Simulation summary

According to DFT (LDA), 3-layer InSe in γ-type (AbbA BccB CaaC) stacking (sites lettered from the bottom, anions in capitals, in an applied vertical field D/ε0, positive upward, atoms held fixed) (remark: not checked against measurements) has an electronic polarizability per area α_⊥/ε_0 (from the slope of the potential step versus applied field) of 21.91 Å.

According to ωB97M-V//ωB97X-D3(BJ), the CN + H channel of gas-phase HCN dissociation (parent molecule: hydrogen cyanide) (remark: not checked against measurements) has a bond dissociation energy (BDE) at 0 K of 5.64 eV.

According to PBE0-D3(BJ)/SMD//B3LYP-D4, the aqueous cleavage of the Si-N bond of Si(NH2)3-NHSi(NH2)3 (a cluster model of silicon nitride) by HF (3 further explicit waters, etchant at 1 mol/L, an alternative to the lowest path found, associative path) (remark: this method missed its lab check; ωB97M-V's Si-N barriers are far below those from measured etch rates) has a ΔG‡ at 25 °C (maximum rise in G from the reactants or any prior minimum) of 57.7 kJ mol⁻¹.

According to LAK on r2SCAN geometries, an O atom (neighbours Ga at 1.88 Å (which has 4 O), Ga at 1.89 Å (4 O), Zn at 2.06 Å (3 O), Zn at 2.31 Å (4 O); 3.66 Å from the defect) at an O vacancy holding one H (charge 0; as H on metal; the missing O was bonded to 1 Ga and 3 Zn; nearest metals Ga at 1.6 Å, Zn at 2.0 Å, Zn at 2.1 Å, Zn at 2.8 Å and Ga at 3.2 Å) in a-GaZnO (Ga:Zn = 1:5) (remark: not checked against measurements; a learned potential made the glass; this form is never the stable one in HSE06) has a ¹⁷O Fermi contact term of -49.7 MHz, a smallest-magnitude principal component of the oxygen-17 hyperfine interaction of -43.2 MHz, an intermediate-magnitude ¹⁷O A-tensor principal component of -43.5 MHz and a largest-magnitude principal value of the ¹⁷O hyperfine tensor of -62.5 MHz.

According to detailed balance with unit sticking on r2SCAN+rVV10//rev-vdW-DF2, cyclo[CH2CH2CH2CH2CH2] adsorbed on Si-terminated TiSi(210) (axes b < c < a) (remark: the same calculation in rev-vdW-DF2 missed its lab check on binding energies) has a log10 of the desorption rate constant in s⁻¹ at 200 °C of 10.4, a log10 of the desorption rate constant in s⁻¹ at 300 °C of 11.3 and a log10 of the desorption rate constant in s⁻¹ at 400 °C of 11.9.

According to vdW-DF2, Ti(OiPr)4 adsorbed on bare NiSi(010), in the setting Pnma, whose b is the shortest axis (coverage 0.44 per nm², intact) (remark: partly dissociated, with a bond stretched by over 18%; the thin slab distorts; the surface is metastable, as it has a lower form) has a minimum Ti-Si distance between adsorbate Ti and surface Si of 2.62 Å.

According to PBEsol ΔSCF on r2SCAN+rVV10 geometries, a surface Si atom (bonded to 3 Si, and to F of the adsorbate; 0.3 Å below the adsorbate-free surface's top heavy atom; one of 3 alike) beside reacted ClF3 (split into Cl (on Si) and 3 × F (on Si)) on pristine p(2×2)-reconstructed Si(100) with buckled dimers (coverage 0.85 per nm²) (remark: other products may be lower) has a Si 2p3/2 binding energy (referenced to the vacuum level of the adsorbate-free surface, calibrated to one measured line) of 105.41 eV and an E_B(Si 2p3/2) − E_B(substrate Si 2p3/2) of 1.07 eV.

According to r2SCAN on r2SCAN+rVV10 geometries, a surface Mo atom (bonded to H and 10 Mo; level with the adsorbate-free surface's top heavy atom; one of 2 alike) beside reacted B2H6 (split into B2H5 (on Mo) and H (on Mo)) on clean Mo(110) (coverage 0.89 per nm²) (remark: other products may be lower) has a ground-state q_Bader(Mo) of 0.12 e, a Mo Bader charge (core-hole state, incl. hole charge) of -0.32 e and a difference between the highest and lowest initial-state Mo 3d5/2 shifts of like atoms of 0.07 eV.

According to ωB97X-D3(BJ), NbF5 + Si2H6 → Nb(SiH3)F4 + SiH3F (silylation, gas phase) has an entropy of reaction at 298 K and 1 bar of 21.2 J/(mol K) and a change in zero-point energy on reaction of 1.5 kJ mol⁻¹.

At the DFT-r2SCAN level, F_i in a-InGaZnO4 (quench rate 270 K/ps) (charge -1, as a fluoride ion, with F bonded to In at 2.09 Å, Zn at 2.14 Å, In at 2.35 Å) (remark: a learned potential made the glass) shows a highest local vibrational mode frequency of the defect (harmonic, frozen host) of 434 cm⁻¹ and a net Bader charge of that fluorine atom of -0.80 e.

At the ωB97M-V//r2SCAN+rVV10 level, the reaction O-H* + GaCl3 → O-GaCl2* + HCl on amorphous SiO2 surface with an OH density of 4.1 nm⁻² (1.45 nm² cell) (remark: r2SCAN+rVV10 missed its lab check on barriers; one patch of a glass that a learned potential made; the reference surface relaxed to a lower form; the slab has a lower form) shows an E_TS relative to the separated reactants of -0.38 eV.

According to ωB97X-D3(BJ), gaseous Ru(EtCp)Me(CO)⁺ (doublet, cation of: carbonyl(ethylcyclopentadienyl)(methyl)ruthenium) has a vibrational zero-point energy of 5.099 eV.

According to PBEsol on HSE06 geometries, a pair made of a carbon vacancy defect and an oxygen dopant on a carbon site in 4H-SiC (P63mc, no. 186) (4H polytype, charge +1, spin 1/2, on the hexagonal site of C and the quasi-cubic site of C, about Cs symmetry, nucleus: C with 4 Si at 1.87 to 1.90 Å, 1.87 Å from the atom with the most spin, mean of 2 alike) has a ¹³C Fermi contact term a of 21.5 MHz, a b(¹³C) (where A∥ = a + 2b) of 5.16 MHz and an atomic spin population (Voronoi partitioning) of 0.053 electrons.

According to r2SCAN+rVV10, an isolated slab with 5 metal-atom layers built from bulk P21/c Hf0.5Zr0.5O2 in the (-111) orientation (Hf and Zr in alternate planes, with 3 NH3 taken up on each face per 44 Å² cell) (remark: not checked against measurements; sensitive to the arrangement of H) has a bulk-referenced out-of-plane strain between cation planes 1 and 2 (labeled from the higher-vacuum-level side) of 0.3 %, a bulk-referenced out-of-plane strain between cation planes 2 and 3 (labeled from the higher-vacuum-level side) of 0.4 %, a bulk-referenced out-of-plane strain between cation planes 3 and 4 (labeled from the higher-vacuum-level side) of 0.4 % and a bulk-referenced out-of-plane strain between cation planes 4 and 5 (labeled from the higher-vacuum-level side) of 0.3 %.

At the DFT-PBEsol level, the (100) face of tungsten shows an E_vac − E_F of 4.42 eV.

At the rev-vdW-DF2 on r2SCAN+rVV10 geometries level, one W adatom on free-standing monolayer 1H-MoS2 with a 21.8° pentagon-heptagon tilt boundary containing S-S bonds (remark: the same calculation in r2SCAN+rVV10 missed its lab check) shows an E_sheet + E_free atom − E_sheet+atom at the most stable site of 9.51 eV and an energy of the lowest-energy site referenced to the adatom on the pristine sheet of -7.37 eV.

At the transition-state theory on r2SCAN-D4//PBE0-D3(BJ) level, the gas-phase reaction Sb(OMe)3 + H2O → Sb(OH)(OMe)2 + MeOH (remark: not checked against measurements; the barrier from the reactants' complex may be much higher) shows a log10(k′/s⁻¹), with k′ the pseudo-first-order rate constant at 100 Pa co-reactant and 200 °C of -0.8, a log10(k′/s⁻¹), with k′ the pseudo-first-order rate constant at 100 Pa co-reactant and 300 °C of -0.3 and a log10(k′/s⁻¹), with k′ the pseudo-first-order rate constant at 100 Pa co-reactant and 400 °C of 0.0.

According to r2SCAN+rVV10//rev-vdW-DF2, Al(CH3)F2* → AlF2* + CH3* on Rh(211) (remark: this method puts whole depositions too far uphill; the slab's lower magnetic state isn't used) has a surface reaction energy ΔE, each adsorbate in its own cell of -0.59 eV.

At the CCSD(T)//PBE0-D3(BJ) level, the gas-phase reaction Pt(CO)3(NH3) → Pt(CO)2(NH3) + CO (remark: not checked against measurements) shows a bond dissociation enthalpy (BDE) at 298 K of 50.5 kJ mol⁻¹.

According to LAK on r2SCAN geometries, an In atom (neighbours O at 2.16, 2.18, 2.25, 2.26 and 2.29 Å; nearest metal Ga at 3.03 Å; 1.85 Å from the defect) with the most spin in its sphere at an O vacancy (charge +1; the missing O was bonded to 2 In and 1 Ga; nearest metals In at 1.9 Å, In at 2.0 Å, Ga at 2.8 Å, In at 3.2 Å and In at 4.0 Å) in amorphous phase of In-Ga-Zn-O with 4:1:1 cation stoichiometry (remark: not checked against measurements; a learned potential made the glass; it may ionize in a larger cell; the isotropic part lacks core polarization; this form is never the stable one in HSE06) has an A_iso(¹¹⁵In) of 2258 MHz, a ¹¹⁵In A-tensor principal value (smallest by absolute value) of 2198 MHz, a principal value of A(¹¹⁵In) with the second-largest magnitude of 2204 MHz and a ¹¹⁵In hyperfine interaction along the principal axis of strongest coupling of 2371 MHz.

According to CCSD(T)//ωB97X-D3(BJ), the gas-phase ion-pair formation e⁻ + ZrF(NMe2) → Zr(NMe2)⁺ (rearranged) + F⁻ + e⁻ (remark: not checked against measurements; a ground state's spin is unsure) has a minimum energy thermochemically required for the reaction at 0 K of 9.08 eV.

At the DFT-r2SCAN level, Ti on Zr's site in a stack of monoclinic ZrO2(010) between TiN(001) electrodes with 5.5 more O per nm² (10.7 Å from the electrode's outer plane at interface 1, in the monoclinic ZrO2, at a site bonded to 7 O, 9.2×10¹³ per cm²) (remark: one site in one model; not checked against measurements) shows a formation energy at the electrode's Fermi level (against hcp Ti and hcp Zr) of 1.68 eV.

At the DFT-r2SCAN level, TiSi2 (Fddd, no. 70) (C54 structure, axes b < a < c, in uniaxial strain normal to (001), lateral lattice held) (remark: past the first instability in r2SCAN) shows a true axial stress σ_t under 12% tensile strain of 28.2 GPa, a true axial stress σ_t under 15% tensile strain of 29.9 GPa, a true axial stress σ_t under 18% tensile strain of 31.0 GPa, a true axial stress σ_t under 21% tensile strain of 31.6 GPa, a true axial stress σ_t under 24% tensile strain of 31.6 GPa and a true axial stress σ_t under 27% tensile strain of 30.9 GPa.

At the scalar-relativistic LDA level, a pair of neutral V and Os atoms in vacuum (lowest electronic state found, classical scattering by the repulsive part of the potential, by centre-of-mass energy) (remark: not checked against measurements) shows a cross section for momentum transfer at an energy of 100 eV of 3.81 Å², a cross section for momentum transfer at an energy of 300 eV of 2.58 Å², a cross section for momentum transfer at an energy of 1000 eV of 1.52 Å² and a cross section for momentum transfer at an energy of 3000 eV of 0.828 Å².